Relaxed structures from a DFT study of a Ge vacancy near the interface of SiO2 on Si0.5Ge0.5(001) strained to Si

They can include metastable forms and reference structures, such as a clean host or a free molecule. Learned potentials proposed many of the starting structures, and made any amorphous part.

A periodic cell (Ge43H6O69Si89, charge -4), relaxed in r2SCAN:
207
Lattice="10.8886 0 0 0 10.8886 0 0.5626 0.159 30.5215" pbc="T T T"
O 2.999 8.138 0.067
O 8.396 2.719 0.32
Si 1.768 7.145 0.608
Si 1.457 1.146 0.716
Si 4.492 4.148 0.671
Si 4.077 9.248 0.656
Si 7.354 1.54 0.837
Si 9.482 3.78 1.006
Si 9.36 9.059 0.993
Si 7.872 7.219 1.236
Si 2.831 5.377 1.827
Ge 5.752 8.132 1.99
Si 2.892 10.781 2.041
Ge 0.173 2.496 2.143
Ge 5.793 2.817 2.111
Ge 0.216 7.936 2.205
Si 8.305 10.791 2.198
Si 8.755 5.437 2.559
Si 1.461 4.113 3.313
Ge 4.205 6.747 3.322
Ge 4.177 1.45 3.357
Si 1.519 9.492 3.434
Ge 9.624 1.268 3.614
Si 7.074 4.146 3.591
Si 6.87 9.552 3.566
Ge 10.638 5.538 4.315
Si 8.395 8.118 4.666
Si 2.799 2.83 4.776
Si 2.855 8.144 4.774
Ge 5.446 0.025 4.87
Ge 5.555 5.443 4.874
Ge 0.138 10.75 4.934
Si 8.289 2.708 4.955
Ge 1.332 6.754 6.003
Ge 1.501 1.393 6.204
Si 4.125 4.111 6.227
Si 9.649 4.157 6.152
Ge 6.978 6.918 6.187
Si 4.105 9.498 6.239
Si 9.502 9.468 6.234
Ge 6.887 1.354 6.285
Si 2.706 5.456 7.527
Ge 5.513 2.791 7.65
Ge 10.986 2.796 7.597
Si 8.248 5.426 7.561
Ge 5.533 8.213 7.645
Ge 10.964 8.161 7.569
Si 2.781 10.86 7.615
Si 8.243 10.852 7.654
Ge 4.126 1.355 9.014
Ge 9.562 1.395 9.033
Si 1.493 4.095 9.016
Si 6.938 4.122 9.024
Ge 4.077 6.808 8.999
Ge 9.587 6.772 9
Si 1.435 9.52 8.997
Si 6.909 9.543 9.065
Si 2.83 2.762 10.421
Ge 5.532 5.431 10.423
Ge 10.978 5.391 10.43
Si 2.781 8.226 10.415
Si 8.258 8.17 10.39
Ge 5.51 10.89 10.443
Ge 10.959 10.853 10.43
Si 8.237 2.785 10.454
Ge 1.512 1.354 11.82
Si 4.169 4.08 11.84
Ge 1.485 6.791 11.822
Ge 6.946 6.812 11.839
Si 9.546 9.495 11.804
Si 4.093 9.579 11.821
Ge 6.865 1.421 11.87
Si 9.597 4.084 11.861
Ge 11.017 2.74 13.222
Si 2.85 5.414 13.205
Ge 10.911 8.139 13.2
Ge 5.523 8.262 13.17
Si 8.171 10.81 13.156
Si 8.272 5.427 13.252
Si 2.809 10.884 13.29
Ge 5.496 2.813 13.368
Ge 9.561 1.247 14.488
Si 1.554 4.079 14.614
Ge 4.194 6.858 14.6
Si 1.421 9.457 14.551
Si 6.979 4.16 14.731
Ge 9.574 6.786 14.743
Si 6.861 9.549 14.655
Ge 4.093 1.4 14.82
Si 10.875 10.705 15.842
Si 8.326 2.664 15.94
Ge 11.101 5.4 16.046
Si 2.76 8.188 15.953
Ge 5.772 5.723 16.083
Si 8.217 8.256 16.055
Si 2.975 3.027 16.187
Ge 5.575 10.898 16.161
O 1.016 0.855 16.601
Si 10.036 3.627 17.197
Si 4.185 4.631 17.326
Si 9.374 9.763 17.345
Si 7.279 1.165 17.398
Si 1.8 6.58 17.358
Si 3.953 9.595 17.36
Si 0.754 2.022 17.681
O 2.251 2.663 17.688
Ge 6.918 7.162 17.745
O 3.041 5.663 17.943
O 8.374 10.945 17.954
H 3.061 10.517 18.124
O 4.968 3.988 18.624
H 9.628 4.005 18.567
O 6.761 2.003 18.724
O 1.064 7.202 18.691
O 9.934 8.962 18.695
Si 5.329 8.524 18.871
O 11.203 1.277 19.065
Si 6.274 3.404 19.358
Si 10.592 7.663 19.405
O 7.508 4.462 19.45
O 9.56 6.402 19.483
Si 7.969 6.025 19.639
O 5.943 9.805 19.753
O 4.763 7.509 20.068
Si 10.896 1.242 20.629
O 5.796 3.11 20.873
O 11.016 8.121 20.913
O 9.305 1.173 21
Si 5.636 10.38 21.228
O 0.67 10.767 21.227
O 4.638 0.76 21.285
O 0.628 2.578 21.272
O 7.734 6.298 21.26
O 3.228 2.909 21.581
Si 4.708 2.312 21.74
Si 4.576 7.652 21.664
O 1.606 4.943 21.91
Si 10.909 9.421 21.855
O 7.019 10.89 21.878
O 3.051 7.25 22.036
Si 8.58 0.246 22.122
Si 1.763 3.327 22.123
O 4.933 9.184 22.084
O 9.332 9.701 22.139
O 5.525 6.666 22.523
Si 7.024 6.089 22.698
Si 2.324 6.054 22.84
O 6.971 4.531 23.176
O 5.23 2.475 23.27
O 0.776 9.151 23.25
O 8.748 0.959 23.556
O 1.5 2.866 23.65
O 3.438 5.23 23.676
O 1.279 6.664 23.9
O 7.747 6.926 23.888
Si 6.194 3.461 24.124
H 1.927 3.312 24.389
Si 0.671 8.061 24.435
O 10.027 7.797 24.797
Si 8.133 1.202 25.026
O 7.21 2.534 24.971
O 5.293 4.289 25.183
Si 3.91 5.114 25.211
Si 8.613 7.191 25.234
O 7.262 10.777 25.454
O 1.47 8.594 25.706
O 4.125 6.584 25.829
O 2.708 4.284 25.924
O 9.386 1.473 26.005
O 8.808 5.779 26.015
O 7.952 8.313 26.203
O 5.46 8.87 26.272
Si 6.931 9.548 26.478
H 2.809 10.593 26.463
O 0.832 2.634 26.781
Si 4.587 7.667 26.955
Si 2.133 9.387 26.956
Si 10.199 2.197 27.208
Si 2.097 3.54 27.244
O 9.41 3.59 27.523
Si 9.075 5.188 27.517
O 3.257 8.363 27.561
O 3.279 2.618 27.828
O 5.441 4.167 27.914
O 5.478 6.844 28.027
O 0.96 9.809 27.975
O 7.03 10.174 27.963
O 10.34 6.015 28.115
O 5.52 1.45 28.233
O 1.685 4.655 28.312
O 7.713 5.44 28.337
O 10.31 1.082 28.375
Si 4.727 2.83 28.532
Si 6.126 5.472 28.631
Si 6.276 0.249 29.049
Si 11.057 10.691 29.102
Si 0.634 5.566 29.163
O 1.484 6.788 29.765
O 5.213 10.229 29.849
O 10.029 9.73 29.887
O 7.354 0.968 29.989
O 1.242 0.369 30.133
O 4.598 3.133 30.102
O 10.797 4.649 30.244
O 5.85 5.402 30.214
H 2.65 2.34 30.416
H 8.31 6.774 30.395

A periodic cell (Ge43H6O69Si89, charge -3, net moment 1 μB), relaxed in r2SCAN:
207
Lattice="10.8886 0 0 0 10.8886 0 0.5626 0.159 30.5215" pbc="T T T"
O 2.872 8.16 0.144
O 8.374 2.642 0.277
Si 1.715 7.074 0.648
Si 4.436 4.142 0.692
Si 3.944 9.307 0.679
Si 1.339 1.26 0.791
Si 7.295 1.518 0.835
Si 9.437 3.761 0.895
Si 7.556 7.325 0.852
Si 9.191 9.075 0.852
Si 2.797 5.351 1.898
Ge 5.635 8.202 1.989
Ge 5.741 2.788 2.126
Si 8.397 5.494 2.099
Ge 0.143 8.128 2.076
Si 2.805 10.853 2.07
Ge 0.128 2.668 2.244
Si 8.307 10.812 2.197
Ge 4.172 6.76 3.344
Ge 4.179 1.409 3.417
Si 7.066 4.151 3.537
Si 1.375 4.297 3.487
Si 1.506 9.495 3.493
Si 6.899 9.518 3.538
Ge 9.617 1.312 3.629
Ge 9.991 6.495 3.655
Si 2.791 2.858 4.788
Ge 5.552 5.428 4.849
Si 8.394 8.09 4.791
Si 2.765 8.037 4.851
Ge 0.141 10.794 4.949
Ge 5.508 10.875 4.927
Si 8.416 2.864 4.981
Ge 1.197 6.416 5.942
Si 9.887 4.353 6.099
Ge 1.522 1.407 6.239
Ge 6.991 1.41 6.233
Ge 6.991 6.806 6.244
Si 4.095 9.448 6.208
Si 4.16 4.096 6.257
Si 9.617 9.442 6.292
Ge 5.577 2.764 7.645
Ge 10.984 2.821 7.604
Si 8.338 5.342 7.58
Si 2.771 5.465 7.572
Ge 0.2 8.058 7.556
Ge 5.555 8.194 7.631
Si 2.811 10.834 7.618
Si 8.286 10.854 7.64
Ge 4.165 1.344 8.998
Ge 9.643 1.365 9.033
Si 1.55 4.066 9.023
Si 6.982 4.094 9.042
Ge 4.157 6.774 9.026
Ge 9.628 6.765 8.997
Si 1.471 9.478 9.009
Si 6.937 9.532 9.043
Si 2.87 2.732 10.434
Ge 11.017 5.369 10.417
Si 2.84 8.197 10.429
Si 8.29 8.152 10.385
Ge 11.007 10.821 10.445
Ge 5.537 10.879 10.437
Si 8.294 2.742 10.454
Ge 5.578 5.404 10.451
Ge 1.547 1.332 11.836
Ge 1.522 6.761 11.823
Si 9.582 9.472 11.805
Si 4.151 9.557 11.843
Ge 6.906 1.389 11.864
Si 4.206 4.059 11.858
Si 9.654 4.059 11.864
Ge 6.989 6.795 11.853
Ge 11.059 2.715 13.247
Si 2.89 5.399 13.245
Ge 10.948 8.103 13.196
Ge 5.574 8.233 13.188
Si 8.21 10.792 13.172
Si 8.331 5.401 13.275
Si 2.849 10.873 13.316
Ge 5.548 2.78 13.365
Ge 9.6 1.236 14.501
Si 1.577 4.061 14.649
Ge 4.251 6.84 14.614
Si 1.444 9.428 14.552
Si 7.012 4.129 14.731
Si 6.897 9.525 14.668
Ge 4.158 1.382 14.821
Ge 9.632 6.764 14.751
Si 10.922 10.701 15.861
Si 8.36 2.641 15.966
Si 2.788 8.153 15.971
Ge 11.118 5.371 16.095
Ge 5.804 5.691 16.11
Si 8.251 8.217 16.077
Si 3.011 2.983 16.213
Ge 5.606 10.874 16.184
O 1.068 0.84 16.618
Si 10.065 3.592 17.245
Si 7.31 1.147 17.423
Si 4.225 4.587 17.351
Si 1.825 6.558 17.393
Si 3.97 9.579 17.369
Si 9.422 9.731 17.361
Si 0.793 1.993 17.717
O 2.287 2.641 17.716
Ge 6.931 7.162 17.776
O 3.067 5.619 17.93
O 8.408 10.912 17.936
H 3.068 10.52 18.095
O 5.008 3.954 18.645
H 9.651 3.962 18.614
O 6.812 1.987 18.747
O 1.113 7.184 18.73
O 9.991 8.945 18.704
Si 5.335 8.528 18.895
O 11.226 1.228 19.078
Si 6.319 3.388 19.385
O 7.542 4.462 19.45
Si 10.635 7.649 19.439
O 9.595 6.394 19.487
Si 8.004 6.021 19.655
O 5.938 9.819 19.757
O 4.761 7.51 20.072
Si 10.929 1.228 20.652
O 5.848 3.096 20.896
O 11.046 8.115 20.942
O 9.338 1.165 21.02
O 0.671 2.582 21.244
Si 5.647 10.386 21.244
O 4.656 0.771 21.314
O 7.752 6.317 21.258
O 0.704 10.759 21.259
O 3.265 2.948 21.554
Si 4.577 7.652 21.674
Si 4.73 2.328 21.759
O 1.602 4.95 21.945
Si 10.939 9.415 21.891
O 7.045 10.878 21.867
O 3.053 7.252 22.042
Si 8.602 0.235 22.136
Si 1.794 3.331 22.118
O 4.941 9.184 22.087
O 9.358 9.692 22.151
O 5.536 6.66 22.509
Si 7.039 6.099 22.699
Si 2.34 6.058 22.868
O 7.01 4.537 23.156
O 5.234 2.51 23.29
O 0.8 9.145 23.287
O 8.75 0.939 23.573
O 1.548 2.82 23.627
O 3.478 5.229 23.662
O 7.74 6.949 23.888
O 1.334 6.678 23.96
Si 6.228 3.486 24.126
H 1.988 3.24 24.376
Si 0.68 8.063 24.481
O 10.029 7.772 24.786
Si 8.123 1.193 25.036
O 7.234 2.547 24.966
O 5.362 4.35 25.181
Si 3.938 5.104 25.202
Si 8.603 7.209 25.239
O 7.22 10.79 25.461
O 1.406 8.623 25.784
O 2.771 4.189 25.861
O 4.068 6.568 25.852
O 9.371 1.44 26.024
O 8.772 5.801 26.026
O 7.958 8.347 26.198
O 5.448 8.831 26.24
H 2.843 10.593 26.422
Si 6.896 9.547 26.474
O 0.808 2.66 26.716
Si 4.566 7.655 26.957
Si 2.152 9.427 26.983
Si 10.193 2.217 27.186
Si 2.08 3.545 27.188
O 9.391 3.6 27.485
Si 9.025 5.185 27.518
O 3.26 8.381 27.579
O 3.19 2.607 27.878
O 5.338 4.16 27.929
O 5.448 6.833 28.035
O 6.941 10.162 27.966
O 1.669 4.76 28.145
O 1.062 9.922 28.058
O 10.254 6.026 28.174
O 5.451 1.45 28.259
O 7.647 5.367 28.324
O 10.345 1.151 28.387
Si 4.645 2.821 28.565
Si 6.067 5.447 28.635
Si 6.187 0.227 29.058
Si 0.612 5.527 29.116
Si 11.044 10.756 29.132
O 1.428 6.723 29.814
O 9.954 9.755 29.776
O 5.098 10.216 29.839
H 7.837 7.259 29.929
O 7.272 0.903 30.023
O 4.526 3.121 30.136
O 10.874 4.452 30.12
O 5.809 5.375 30.222
O 1.065 0.383 30.335
H 2.516 2.356 30.368

A periodic cell (Ge43H6O69Si89, charge -1, net moment 1 μB), relaxed in r2SCAN:
207
Lattice="10.8886 0 0 0 10.8886 0 0.5626 0.159 30.5215" pbc="T T T"
O 2.975 8.165 0.098
O 8.388 2.786 0.37
Si 4.484 4.154 0.64
Si 1.752 7.151 0.597
Si 4.075 9.271 0.633
Si 1.444 1.167 0.682
Si 7.356 1.572 0.816
Si 9.357 9.061 0.94
Si 9.501 3.824 1.032
Si 7.865 7.212 1.207
Si 2.833 5.385 1.81
Ge 5.74 8.105 1.948
Si 2.904 10.821 2.015
Ge 0.186 2.509 2.143
Ge 5.786 2.828 2.094
Ge 0.21 7.98 2.199
Si 8.335 10.809 2.152
Si 8.733 5.463 2.616
Ge 4.198 1.453 3.345
Si 1.488 4.11 3.3
Ge 4.205 6.742 3.304
Si 1.535 9.524 3.402
Si 6.861 9.569 3.471
Ge 9.633 1.271 3.597
Si 7.06 4.132 3.595
Ge 10.657 5.508 4.334
Si 2.86 8.154 4.736
Si 2.817 2.818 4.777
Si 8.259 8.243 4.83
Si 8.293 2.697 4.943
Ge 5.529 5.424 4.855
Ge 0.164 10.773 4.908
Ge 5.467 10.903 4.856
Ge 1.333 6.774 5.974
Ge 1.514 1.391 6.202
Si 4.13 4.101 6.233
Si 9.65 4.136 6.154
Ge 6.94 6.843 6.217
Si 4.116 9.493 6.214
Ge 6.898 1.344 6.275
Si 9.581 9.51 6.271
Si 2.698 5.438 7.52
Ge 5.525 2.777 7.645
Ge 11.002 2.787 7.6
Si 8.268 5.403 7.581
Ge 10.996 8.148 7.585
Ge 5.532 8.217 7.639
Si 2.799 10.857 7.609
Si 8.244 10.858 7.663
Ge 4.134 1.355 9.006
Ge 9.582 1.394 9.027
Si 1.492 4.087 9.021
Si 6.932 4.109 9.027
Ge 4.077 6.809 8.977
Ge 9.603 6.768 9.001
Si 1.452 9.523 9.005
Si 6.91 9.533 9.063
Si 2.833 2.75 10.421
Ge 5.508 5.427 10.407
Ge 10.979 5.384 10.43
Si 2.789 8.216 10.423
Si 8.259 8.155 10.39
Ge 5.506 10.892 10.44
Ge 10.962 10.854 10.428
Si 8.248 2.774 10.454
Ge 1.503 1.355 11.822
Si 4.168 4.075 11.841
Ge 1.485 6.783 11.823
Ge 6.929 6.805 11.831
Si 9.548 9.489 11.795
Si 4.114 9.569 11.835
Ge 6.869 1.407 11.859
Si 9.608 4.075 11.867
Ge 11.014 2.725 13.241
Si 2.858 5.417 13.232
Ge 10.911 8.125 13.191
Ge 5.532 8.244 13.18
Si 8.17 10.806 13.161
Si 8.273 5.416 13.262
Si 2.808 10.889 13.299
Ge 5.508 2.797 13.353
Ge 9.556 1.246 14.492
Si 1.411 9.444 14.546
Si 1.54 4.075 14.628
Ge 4.218 6.85 14.611
Si 6.967 4.144 14.728
Ge 9.581 6.784 14.732
Si 6.859 9.537 14.656
Ge 4.118 1.391 14.804
Si 10.884 10.716 15.852
Si 8.32 2.655 15.954
Si 2.758 8.169 15.96
Ge 11.074 5.386 16.062
Ge 5.766 5.705 16.11
Si 8.21 8.231 16.068
Si 2.972 2.996 16.195
Ge 5.562 10.882 16.169
O 1.03 0.873 16.579
Si 10.029 3.61 17.224
Si 4.184 4.594 17.345
Si 7.264 1.16 17.411
Si 1.779 6.573 17.371
Si 3.938 9.588 17.371
Si 9.385 9.745 17.355
Si 0.755 2.007 17.703
O 2.249 2.659 17.691
Ge 6.901 7.168 17.771
O 3.016 5.627 17.896
O 8.364 10.925 17.908
H 3.022 10.537 18.065
O 4.962 3.962 18.633
H 9.61 4.001 18.582
O 6.756 1.995 18.724
O 1.062 7.196 18.696
O 9.944 8.95 18.685
Si 5.309 8.535 18.9
O 11.181 1.23 19.046
Si 6.273 3.394 19.38
O 7.501 4.462 19.412
Si 10.592 7.657 19.429
O 9.554 6.4 19.466
Si 7.971 6.012 19.657
O 5.93 9.821 19.742
O 4.748 7.507 20.066
Si 10.906 1.23 20.631
O 5.814 3.109 20.89
O 11.009 8.122 20.922
O 9.318 1.172 21
O 0.663 2.58 21.207
Si 5.639 10.388 21.237
O 0.686 10.758 21.223
O 4.646 0.769 21.283
O 7.723 6.285 21.257
O 3.246 2.927 21.578
Si 4.564 7.652 21.674
Si 4.714 2.315 21.762
O 1.604 4.945 21.902
Si 10.92 9.424 21.875
O 7.033 10.884 21.861
O 3.041 7.248 22.033
Si 8.588 0.253 22.133
Si 1.769 3.329 22.105
O 4.932 9.185 22.073
O 9.346 9.711 22.154
O 5.523 6.664 22.514
Si 7.016 6.085 22.71
Si 2.319 6.05 22.844
O 6.963 4.531 23.184
O 5.239 2.469 23.286
O 0.795 9.146 23.26
O 8.743 0.98 23.558
O 1.478 2.846 23.618
O 3.437 5.227 23.676
O 1.279 6.658 23.908
O 7.744 6.931 23.885
Si 6.193 3.464 24.144
H 1.894 3.282 24.368
Si 0.673 8.054 24.443
O 10.025 7.796 24.789
Si 8.134 1.213 25.032
O 7.214 2.547 24.995
O 5.283 4.289 25.197
Si 3.906 5.125 25.213
Si 8.612 7.195 25.23
O 7.265 10.784 25.453
O 1.457 8.582 25.727
O 4.134 6.597 25.823
O 2.699 4.317 25.944
O 9.385 1.47 26.02
O 8.803 5.782 26.017
O 7.955 8.315 26.205
O 5.465 8.884 26.279
H 2.819 10.594 26.428
Si 6.94 9.553 26.47
O 0.829 2.647 26.781
Si 4.591 7.679 26.948
Si 2.147 9.395 26.943
Si 10.199 2.208 27.207
Si 2.091 3.553 27.244
O 9.409 3.596 27.545
Si 9.069 5.192 27.512
O 3.266 8.377 27.569
O 3.272 2.625 27.83
O 5.44 4.175 27.924
O 5.473 6.857 28.037
O 0.997 9.84 27.987
O 7.048 10.182 27.963
O 10.331 6.02 28.127
O 5.52 1.459 28.235
O 10.323 1.105 28.398
O 1.675 4.638 28.351
O 7.715 5.451 28.352
Si 4.721 2.837 28.519
Si 6.126 5.486 28.62
Si 6.295 0.264 29.028
Si 11.054 10.695 29.088
Si 0.63 5.583 29.157
O 1.482 6.812 29.763
O 10.019 9.707 29.85
O 5.241 10.245 29.857
O 7.369 0.997 29.978
O 4.585 3.127 30.103
O 1.18 0.328 30.213
O 5.849 5.412 30.215
H 2.594 2.345 30.332
O 10.802 4.726 30.305
H 8.346 6.679 30.413

A periodic cell (Ge43H6O69Si89), relaxed in r2SCAN:
207
Lattice="10.8886 0 0 0 10.8886 0 0.5626 0.159 30.5215" pbc="T T T"
O 2.781 8.163 0.177
O 8.366 2.725 0.258
Si 1.64 7.03 0.571
Si 4.384 4.149 0.666
Si 7.463 7.343 0.718
Si 9.044 9.098 0.677
Si 3.896 9.289 0.669
Si 1.31 1.158 0.757
Si 7.28 1.577 0.76
Si 9.523 3.792 0.773
Si 2.772 5.387 1.895
Si 8.724 5.734 1.927
Ge 10.71 7.825 1.924
Ge 5.603 8.175 1.954
Ge 5.785 2.878 2.082
Si 2.725 10.758 2.085
Si 8.286 10.824 2.094
Ge 0.121 2.633 2.173
Ge 4.197 6.728 3.334
Ge 4.194 1.4 3.362
Si 1.403 4.191 3.42
Si 7.24 4.297 3.427
Si 1.324 9.304 3.419
Si 6.957 9.462 3.469
Ge 9.634 1.252 3.553
Si 2.823 2.808 4.814
Ge 5.632 5.422 4.804
Ge 10.783 5.64 4.795
Si 2.837 8.112 4.768
Si 8.356 2.781 4.852
Si 8.414 8.07 4.864
Ge 0.124 10.734 4.907
Ge 5.559 10.863 4.865
Ge 1.525 1.344 6.2
Ge 6.969 1.398 6.225
Si 4.218 4.087 6.212
Ge 1.506 6.768 6.225
Si 4.138 9.495 6.198
Si 9.67 4.102 6.263
Ge 6.97 6.821 6.259
Si 9.599 9.471 6.31
Si 2.867 5.401 7.639
Ge 5.548 8.216 7.649
Si 2.836 10.847 7.627
Ge 0.16 2.733 7.655
Ge 5.578 2.762 7.656
Si 8.279 5.385 7.657
Ge 0.158 8.172 7.678
Si 8.274 10.878 7.66
Ge 4.176 1.35 9.016
Ge 9.642 6.76 9.043
Ge 9.624 1.36 9.075
Si 1.556 4.055 9.053
Si 6.964 4.081 9.084
Ge 4.18 6.803 9.07
Si 1.513 9.533 9.07
Si 6.936 9.548 9.059
Si 8.292 8.166 10.405
Si 2.888 2.731 10.463
Si 8.295 2.753 10.496
Ge 5.585 5.415 10.487
Ge 11.036 5.371 10.454
Si 2.847 8.208 10.475
Ge 5.544 10.889 10.462
Ge 11.018 10.851 10.489
Si 9.589 9.48 11.825
Ge 1.557 1.354 11.873
Ge 6.907 1.397 11.893
Si 4.213 4.066 11.885
Si 9.664 4.066 11.897
Ge 1.532 6.771 11.858
Ge 6.998 6.812 11.879
Si 4.167 9.568 11.876
Ge 10.95 8.111 13.221
Ge 5.585 8.243 13.218
Si 8.214 10.8 13.189
Ge 11.068 2.728 13.282
Si 2.903 5.409 13.273
Si 8.339 5.417 13.299
Si 2.86 10.885 13.341
Ge 5.556 2.792 13.392
Ge 9.601 1.243 14.514
Ge 4.267 6.846 14.639
Si 1.452 9.437 14.568
Si 1.589 4.074 14.675
Si 6.912 9.538 14.692
Ge 4.168 1.393 14.843
Si 7.019 4.147 14.757
Ge 9.636 6.778 14.779
Si 10.932 10.718 15.875
Si 8.374 2.655 15.977
Si 2.801 8.163 15.979
Ge 11.124 5.383 16.112
Ge 5.817 5.709 16.138
Si 8.264 8.236 16.101
Si 3.021 2.992 16.241
Ge 5.614 10.885 16.199
O 1.079 0.887 16.58
Si 10.077 3.602 17.264
Si 7.317 1.166 17.437
Si 4.236 4.597 17.378
Si 1.832 6.577 17.408
Si 3.971 9.597 17.376
Si 9.44 9.752 17.389
Si 0.802 1.994 17.733
O 2.296 2.646 17.731
Ge 6.944 7.186 17.795
O 3.071 5.631 17.926
O 8.413 10.928 17.933
H 3.053 10.549 18.061
H 9.644 3.99 18.618
O 6.823 2.016 18.741
O 5.023 3.975 18.662
O 1.123 7.212 18.729
O 10.005 8.963 18.716
Si 5.335 8.556 18.911
O 11.217 1.184 19.054
Si 6.337 3.409 19.407
O 7.557 4.488 19.446
O 9.611 6.415 19.48
Si 10.652 7.671 19.463
Si 8.026 6.04 19.672
O 5.927 9.857 19.748
O 4.763 7.527 20.064
Si 10.941 1.233 20.643
O 5.879 3.106 20.909
O 9.353 1.181 21.02
O 11.067 8.135 20.955
O 0.695 2.612 21.157
O 4.661 0.798 21.329
O 7.766 6.356 21.259
Si 5.648 10.412 21.251
O 0.722 10.778 21.274
O 3.284 2.994 21.515
Si 4.577 7.669 21.673
Si 4.735 2.358 21.763
O 1.597 4.974 21.925
Si 10.953 9.436 21.91
O 7.056 10.892 21.855
O 3.051 7.274 22.031
Si 8.611 0.248 22.133
Si 1.801 3.353 22.064
O 4.949 9.199 22.079
O 9.369 9.707 22.15
O 5.539 6.67 22.494
Si 7.043 6.123 22.698
Si 2.341 6.074 22.852
O 7.041 4.557 23.138
O 5.224 2.559 23.298
O 0.796 9.157 23.314
O 8.747 0.945 23.576
O 1.541 2.804 23.558
O 3.492 5.242 23.629
O 7.719 6.978 23.898
O 1.357 6.69 23.971
Si 6.248 3.521 24.113
H 2.04 3.168 24.298
Si 0.676 8.06 24.491
O 10.031 7.743 24.8
Si 8.091 1.195 25.023
O 7.236 2.568 24.963
O 5.41 4.418 25.171
Si 3.95 5.095 25.161
Si 8.587 7.23 25.242
O 7.164 10.806 25.444
O 2.838 4.079 25.777
O 1.367 8.623 25.823
O 3.997 6.541 25.871
O 9.314 1.398 26.06
O 8.717 5.825 26.055
O 7.96 8.383 26.204
O 5.434 8.8 26.197
Si 6.861 9.554 26.44
H 2.845 10.604 26.368
O 0.773 2.636 26.617
Si 4.538 7.647 26.926
Si 2.164 9.448 26.961
Si 10.175 2.219 27.145
Si 2.039 3.531 27.07
O 9.392 3.607 27.474
Si 8.959 5.173 27.518
O 3.269 8.413 27.582
O 3.064 2.629 27.93
O 5.232 4.154 27.947
O 1.585 4.831 27.898
O 6.862 10.173 27.947
O 5.423 6.834 28.022
O 1.137 9.985 28.095
O 5.332 1.449 28.287
O 7.577 5.286 28.341
O 10.142 6.023 28.263
O 10.384 1.206 28.4
Si 4.533 2.823 28.574
Si 5.998 5.436 28.609
Si 6.13 0.241 29.032
Si 0.608 5.494 28.992
Si 11.022 10.768 29.093
O 9.887 9.734 29.629
O 1.473 6.652 29.712
H 7.723 7.193 29.825
O 5.083 10.225 29.884
O 7.231 0.957 29.976
O 11.038 4.332 30.017
O 4.43 3.122 30.166
O 5.72 5.396 30.213
H 2.523 2.12 30.251
O 0.877 0.295 30.466
